{"compound": "MgRhF6", "space_group": "P312", "method": "DFT-r2SCAN", "shear modulus of elasticity [GPa]": 37.6, "elastic modulus (E) [GPa]": 95.8, "Poisson's ratio ν": 0.27, "volumetric mass density [g cm⁻³]": 4.31, "bulk modulus of elasticity [GPa]": 69.8, "universal elastic anisotropy index": 0.57}
{"compound": "CrCoNiRh", "space_group": "Pmmm", "method": "DFT-r2SCAN", "shear modulus of elasticity [GPa]": 116, "elastic modulus (E) [GPa]": 287, "Poisson's ratio ν": 0.24, "volumetric mass density [g cm⁻³]": 9.33, "bulk modulus of elasticity [GPa]": 182, "universal elastic anisotropy index": 0.62}
{"compound": "La2Pt8Sb", "space_group": "Amm2", "method": "DFT-r2SCAN", "shear modulus of elasticity [GPa]": 41.7, "elastic modulus (E) [GPa]": 115, "Poisson's ratio ν": 0.38, "volumetric mass density [g cm⁻³]": 14.9, "bulk modulus of elasticity [GPa]": 156, "universal elastic anisotropy index": 1.0}
{"compound": "Rb4Fe2O5", "space_group": "C2/c", "method": "r2SCAN+U", "shear modulus of elasticity [GPa]": 15.8, "elastic modulus (E) [GPa]": 41.8, "Poisson's ratio ν": 0.32, "volumetric mass density [g cm⁻³]": 4.04, "bulk modulus of elasticity [GPa]": 39.2, "universal elastic anisotropy index": 1.8}
{"compound": "PdAs4", "space_group": "P2_1/c", "method": "DFT-r2SCAN", "shear modulus of elasticity [GPa]": 33.2, "elastic modulus (E) [GPa]": 87.4, "Poisson's ratio ν": 0.32, "volumetric mass density [g cm⁻³]": 6.63, "bulk modulus of elasticity [GPa]": 77.6, "universal elastic anisotropy index": 0.48}
{"compound": "tetragonal spinel lithium zinc niobate", "method": "DFT-r2SCAN", "shear modulus of elasticity [GPa]": 52.5, "elastic modulus (E) [GPa]": 138, "Poisson's ratio ν": 0.32, "volumetric mass density [g cm⁻³]": 4.94, "bulk modulus of elasticity [GPa]": 125, "universal elastic anisotropy index": 0.92}
{"compound": "Mo2S3", "space_group": "P21/m", "experiment": "density 5.806 g/cm³ (x-ray)", "method": "DFT-r2SCAN", "shear modulus of elasticity [GPa]": 65.4, "elastic modulus (E) [GPa]": 162, "Poisson's ratio ν": 0.24, "volumetric mass density [g cm⁻³]": 5.73, "bulk modulus of elasticity [GPa]": 103, "universal elastic anisotropy index": 0.39}
{"compound": "1T-niobium ditelluride", "experiment": "NbTe2 (hexagonal): density 7.62 g/cm³", "method": "r2SCAN+rVV10", "shear modulus of elasticity [GPa]": 24.8, "elastic modulus (E) [GPa]": 60.0, "Poisson's ratio ν": 0.21, "volumetric mass density [g cm⁻³]": 7.09, "bulk modulus of elasticity [GPa]": 29.8, "universal elastic anisotropy index": 2.0}
{"compound": "CaCrF4", "space_group": "I4/mcm", "method": "r2SCAN+U", "shear modulus of elasticity [GPa]": 40.1, "elastic modulus (E) [GPa]": 104, "Poisson's ratio ν": 0.30, "volumetric mass density [g cm⁻³]": 3.59, "bulk modulus of elasticity [GPa]": 83.8, "universal elastic anisotropy index": 0.08}
{"compound": "C25H25BrO5", "space_group": "P1", "method": "r2SCAN+rVV10", "shear modulus of elasticity [GPa]": 4.0, "elastic modulus (E) [GPa]": 10.6, "Poisson's ratio ν": 0.33, "volumetric mass density [g cm⁻³]": 1.47, "bulk modulus of elasticity [GPa]": 9.2, "universal elastic anisotropy index": 2.4}
{"compound": "Na2PdH4", "space_group": "I4/mmm", "method": "DFT-r2SCAN", "shear modulus of elasticity [GPa]": 12.7, "elastic modulus (E) [GPa]": 32.3, "Poisson's ratio ν": 0.27, "volumetric mass density [g cm⁻³]": 2.87, "bulk modulus of elasticity [GPa]": 23.8, "universal elastic anisotropy index": 1.1}
{"compound": "CaPt4Ge2", "space_group": "P42/mnm", "method": "DFT-r2SCAN", "shear modulus of elasticity [GPa]": 45.0, "elastic modulus (E) [GPa]": 124, "Poisson's ratio ν": 0.38, "volumetric mass density [g cm⁻³]": 13.3, "bulk modulus of elasticity [GPa]": 167, "universal elastic anisotropy index": 0.33}